With LDA, we obtain for a neutral vacancy on the sulfur sublattice (next to 2 Al and 1 Ga) in a sheet of AlGaS₃ (20-atom cell) (remark: doubtful) a VBM depth below vacuum of 6.04 eV.
Calculations on Cu₂GdSi₂(100) (I4/mmm, #139) (4.0 Å film) with PBEsol+SOC yield a workfunction of 4.06 eV.
Calculations on CoZrSi(010) (Pnma, #62) (7.6 Å film) with r²SCAN yield a workfunction of 4.22 eV.
Calculations on the (101) surface of CaY2Au3 (P4/mmm) (10.1 Å film) with r²SCAN yield an electronic DOS in a window of about ±0.2 eV centered on the Fermi energy of 0.707 states/eV per atom.
With r²SCAN, we obtain for Pd₅Ag₃Pt₂Nb₂ (Cm, #8) a mass per unit volume of 12.53 g/cc, a mean NN distance of 2.742 Å, a cell parameter a of 8.040 Å, a b lattice parameter of 7.658 Å, a unit cell dimension c of 6.485 Å and an interaxial angle β in the conventional cell of 108.1 deg.
With GGA-PBEsol, we obtain for a neutral Ba vacancy in BaPt2Au3 (P6/mmm) (36-atom cell, from the pure elements) (remark: doubtful: two programs disagree under PBEsol) an E_form of 4.78 eV.
With rev-vdW-DF2, we obtain for BiSbSeTe2 (R3m) a directional harmonic mean hole mass ⟨1/mh*⟩⁻¹ of 0.135 mₑ.
Calculations on neutral antisite tin on the palladium sublattice in Sn₂AuPdLa (P4/nmm, #129) (30-atom cell) with GGA-PBEsol yield an electronic DOS in a window of about ±0.4 eV centered on the Fermi energy of 0.399 states/eV per atom.
Calculations on Ag3Cu2Al3 (R3m) with GGA-PBEsol yield a C33 of 163.9 GPa, a C44 of 39.96 GPa, a VRH Poisson's ratio of 0.337, a longitudinal sound speed in the polycrystalline material of 4.788 km s⁻¹, a transverse sound velocity vt of the polycrystalline aggregate of 2.373 km s⁻¹ and a ΘD (elastic) of 320.7 K.
Calculations on Co2Cu4AgAl (Pmm2) with MACE-MPA-0 (machine-learned potential) yield a ΘD (elastic) of 321.7 K.
With LDA, we obtain for Ti substituting for Ca in CaF2 (Fm-3m) (1 in 16) a total spin moment per cell of 2 μB and a largest local spin magnetic moment μ_spin of 1.709 μB.
With HSEsol, we obtain for the (100) surface of SrTiNiAs2 (I-4m2) (5.9 Å film) a workfunction of 3.88 eV.
Calculations on ordered Hf₁.₅Zr₀.₅Co (Pmc2₁, #26) with LDA yield an electronic DOS in a window of about ±0.4 eV centered on the Fermi energy of 0.790 states/eV per atom.
With r²SCAN, we obtain for carbon incorporated on the nitrogen sublattice (site 3 of 4) in B₇N₄P₃ (Imm2, #44) (25% C) a calculated ε(lowest unoccupied) − ε(highest occupied) of 0.000 eV.
Calculations on Bi₂PtSr₆ (P6̄2m, #189) with GGA-PBEsol yield a min. optical phonon freq. at Γ (imag. as negative) of 42.27 cm-1.
Calculations on a neutral vacancy on the arsenic sublattice in ordered AlP₀.₅As₀.₅ (P4̄m2, #115) (32-atom cell) with LDA (remark: doubtful: the moment doesn't fit the electron count, so bands are partly filled on this k-mesh) yield a calculated max. energy gap near EF of 0.520 eV and a calculated ε(lowest unoccupied) − ε(highest occupied) of 0.000 eV.
With HSE, we obtain for Zn₂CdSTe₂ (P3m1, #156) a cell parameter a of 4.291 Å, a unit cell dimension c of 10.45 Å, a mass per unit volume of 5.286 g/cc, a mean NN distance of 2.536 Å and a shortest nearest-neighbor distance of 2.344 Å.
Calculations on a neutral Sc-on-Al antisite (site 1 of 2) in Sc2InAl2N5 (Imm2) (50-atom cell, from the pure elements) with BLYP (remark: doubtful: it includes the strain energy of another functional's geometry) yield an E_form of -1.02 eV.
With GGA-PBEsol, we obtain for Ti substituting for Zr in HfZrIr4Zn2 (P4/mmm) (1 in 4) an energy of substitution of -0.16 eV.
Calculations on Ni₂ScSb(101̄0) (P6₃/mmc, #194) (3.6 Å film) with HSE (remark: doubtful: the average over energy may be far from the value at the Fermi level itself, and can even change the other way) yield an electronic DOS in a window of about ±0.2 eV centered on the Fermi energy of 0.481 states/eV per atom.
With GGA-PBEsol, we obtain for a neutral vacancy on the zinc sublattice (site 2 of 3) in Zn₄PtBa (Pmma, #51) (24-atom cell, from the pure elements) an E_form of 0.72 eV.
With vdW-DF2, we obtain for Nb₄Sr₃O₁₂ (Im3̄, #204) an electronic DOS in a window of about ±0.4 eV centered on the Fermi energy of 0.206 states/eV per atom.
As measured, bulk SnPd2Y (D0_3 (BiF3 type), Fm-3m) has a band gap of 0 eV (a metal, no gap). With HISS, we obtain for SnPd₂Y(101̄0) (P6₃/mmc, #194) (7.8 Å film) a calculated Eg of 0.00 eV.
Calculations on double perovskite CdBa₂TeO₆(110) (5.9 Å film) with GGA-PBEsol yield an electron affinity χ of 4.65 eV.
Calculations on HfNiRu5Zn (Amm2) with r²SCAN yield a mass per unit volume of 11.94 g/cc, a mean NN distance of 2.600 Å, a cell parameter a of 4.325 Å, a b lattice parameter of 5.496 Å, a unit cell dimension c of 9.455 Å and an average bond length from Ni to its 12 closest atoms of 2.714 Å.
Calculations on CuPt₄CoW₂ (Pmmm, #47) with GGA-PBEsol yield an electronic DOS in a window of about ±0.4 eV centered on the Fermi energy of 1.187 states/eV per atom and a largest local spin magnetic moment μ_spin of 1.355 μB.
With HSE, we obtain for AlAg₂(100) (C2/c, #15) (3.5 Å film) a workfunction of 4.28 eV.
With r²SCAN, we obtain for palladium incorporated on the rhodium sublattice in PtRh₂Cr (P4/mmm, #123) (1 in 16) an electronic DOS in a window of about ±0.4 eV centered on the Fermi energy of 1.065 states/eV per atom, a spin polarisation in the vicinity of the Fermi level of 32.63 %, a total spin moment per cell of 16.54 μB and a largest local spin magnetic moment μ_spin of 2.922 μB.
Calculations on BiAg₁₆Ca₄Sb₃ (P4̄3m, #215) with PET-MAD-S 1.6 (machine-learned potential) yield a B0 of 66 GPa.
With GGA-PBEsol, we obtain for phosphorus incorporated on the selenium sublattice in CuKSe (P6₃/mmc, #194) (1 in 8) an energy of substitution of 1.10 eV.
Calculations on Ca2CrSbO6 (P21/c) with r²SCAN yield a shortest nearest-neighbor distance of 1.979 Å.
With r2SCAN-L, we obtain for niobium incorporated on the tin sublattice in SnTi₃ (Pm3̄m, #221) (1 in 8) an electronic DOS in a window of about ±0.4 eV centered on the Fermi energy of 1.355 states/eV per atom.